Calculated properties

crystal  space group  case  functional  remark  result
anatase TiO2  I4_1/amd, no. 141  F substituting for O next to Al substituting for Ti (FO–AlTi), charge 0  r2SCAN  -  ⟨q_Bader⟩ over 2 Ti atoms at 3.2 Å from the defect centre 2.33 e; Bader charge on a single O atom at 3.4 Å from the defect centre -1.17 e; ⟨q_Bader⟩ over 2 O atoms at 3.5 Å from the defect centre -1.17 e; Bader charge on a single Ti atom at 3.5 Å from the defect centre 2.33 e; Bader charge on a single O atom at 3.6 Å from the defect centre -1.17 e; Bader charge on a single O atom at 4.4 Å from the defect centre -1.15 e
amorphous SiO2 with 4.1 OH/nm²  -  reaction O-H* + Ru(EtCp)2 → O-Ru(EtCp)* + EtCpH (Ru(EtCp)2 = bis(ethylcyclopentadienyl)ruthenium) at a full inhibitor layer of HCOOH (bound by HCOOH + OH* → CHO2* + H2O; 4.1 per nm²), less one molecule per cell,, 1.45 nm² cell, gas at 10 Pa  transition-state theory on HSE06-D3(BJ)//r2SCAN+rVV10  not checked against measurements; from a constrained structure, not a true saddle; one patch of a glass that a learned potential made; the slab has a lower form; with estimated vibrations  log₁₀ of the net reaction rate per surface site (s⁻¹) at 150 °C, side reactions ignored -31.5; log₁₀ of the net reaction rate per surface site (s⁻¹) at 250 °C, side reactions ignored -26.2; log₁₀ of the net reaction rate per surface site (s⁻¹) at 350 °C, side reactions ignored -22.5
Be + Bi system (two neutral atoms in free space)  -  lowest electronic state found, relative to the separate atoms  scalar-relativistic ωB97M-V  not checked against measurements; lacks spin-orbit coupling, which matters here  E_int at R = 1.4 Å 11.52 eV; E_int at R = 1.5 Å 7.577 eV; E_int at R = 1.6 Å 4.726 eV; E_int at R = 1.8 Å 1.391 eV; E_int at R = 2 Å -0.026 eV; E_int at R = 2.2 Å -0.441 eV
4H-SiC  -  C vacancy next to As substituting for Si (VC–AsSi), on the hexagonal site of C and the hexagonal site of Si, net spin 1 μB at charge +2 and 0 μB at charge +1  r2SCAN + one-dimensional multiphonon theory with HSE06 coupling  from an extrapolated curve; other routes probably dominate; such values missed their lab check badly, and real capture can be far faster  σn(T = 300 K) for direct multiphonon capture of an electron at a defect of charge +2 4.4e-24 cm²
gas-phase dissociative ionization e⁻ + WOCl4(PMe3) → WOCl3(PMe3) + Cl⁺ + 2 e⁻  -  -  ωB97M-V//ωB97X-D3(BJ)  not checked against measurements  reaction threshold energy from thermochemistry at 0 K 15.04 eV
clean amorphous InGaZnO4  -  Si atom (in C2H8NSi; bonded to 2 H and N, and to O of the surface) of reacted SiH3(NMe2) (split into C2H8NSi (on O and Zn) and H (on Ga)), coverage 0.86 per nm²  r2SCAN on r2SCAN+rVV10 geometries  one small patch, and a learned potential made the glass; other products may be lower  ground-state q_Bader(Si) 2.88 e; q_Bader(Si) with the core hole (hole charge included) 2.41 e; increase in the adsorbate's Bader electron population with the core hole (an overestimate of the charge transfer) 0.32
amorphous InGaZnO_x (In/Ga/Zn molar ratio 4/2/3)  -  hydroxyl's O at an O vacancy holding two H (charge +2)  LAK ΔSCF on r2SCAN geometries  a learned potential made the glass  1σ width of the O 1s core-level shift (CLS) distribution for 6 sites 0.32 eV
Ru(0001), with a quarter layer of O in hcp hollows (2×2)  -  surface Ru atom (bonded to 2 O and 9 Ru, and to Ti of the adsorbate; 1.3 Å below the adsorbate-free surface's top heavy atom) beside reacted TiCl4 (split into Cl3Ti (on O and Ru) and Cl (on Ru)), coverage 0.99 per nm²  r2SCAN ΔSCF on r2SCAN+rVV10 geometries  its lab check passed, but had no case like this; other products may be lower  Ru 3d5/2 BE (vs. EF, one-point calibration to experiment) 279.91 eV; ΔBE(Ru 3d5/2) vs. the substrate peak -0.08 eV; Ru 3d5/2 initial-state shift vs. the substrate line -0.03 eV; final-state contribution to the Ru 3d5/2 core-level shift relative to the substrate peak -0.05 eV
GaN  P6_3mc, no. 186  wurtzite structure, in shear on (0001) along [2-1-10], other stresses relaxed  r2SCAN  this method missed its lab check  theoretical strength in shear τth (first local maximum of the Cauchy stress) 19.6 GPa; ratio of ideal shear strength to shear modulus 0.202
amorphous Al2O3 with 7.2 OH/nm²  -  reaction C3H7O* + H2 → iPrOH + H* at a full inhibitor layer of isopropanol (bound by iPrOH + OH* → C3H7O* + H2O; 3.6 per nm²), 1.11 nm² cell  r2SCAN+rVV10  one patch of a glass that a learned potential made; the slab has a lower form  length of the H-Al bond created by the reaction, measured in the product 1.71 Å
amorphous Al2O3 between TaN(001) electrodes with 4.8 more O per nm²  -  O vacancy (2.0 Å into the amorphous Al2O3 from the electrode's outer plane; nearest its centre are Al at 1.6 Å, Ta at 2.0 Å and O at 2.6 Å) in a stack  PBEsol on r2SCAN geometries  atoms' shifts narrowly missed their lab check; one small model of the interface; the stack has a lower, rebuilt form; a lower structure may be missing  initial-state contribution to the defect-induced N 1s binding-energy shift ΔEB of an individual atom 3.0 Å from the defect center (algebraically higher of 2 distinct shifts at that distance) 0.22 eV; initial-state N 1s XPS shift produced by the defect at a single atomic site 3.1 Å from its center 0.08 eV; initial-state O 1s XPS shift produced by the defect at a single atomic site 3.2 Å from its center -0.14 eV; defect-induced O 1s core-level binding energy shift (initial-state approximation, single atom at 3.3 Å from the defect centre, lower-valued of 2 groups there) -0.04 eV; initial-state contribution to the defect-induced O 1s binding-energy shift ΔEB of an individual atom 3.3 Å from the defect center (algebraically higher of 2 distinct shifts at that distance) 0.08 eV; initial-state O 1s XPS shift produced by the defect at a single atomic site 3.4 Å from its center 0.53 eV
magnesium-doped ZnO, rocksalt phase, doping level 25% of cation sites  -  stress-free, one quasi-random Zn36Mg12O48 cell  LDA  the same calculation in r2SCAN+rVV10 missed its lab check  energy relative to the wurtzite phase 87.5 meV per formula unit